## Pt2 Rh2 Ti3 in C2/m, Al-for-Pt substitution (Al<sub>Pt</sub>), 1 in 8
r2SCAN+rVV10 results
DOS near E<sub>F</sub> (about ±0.4 eV): 0.777 states/eV per atom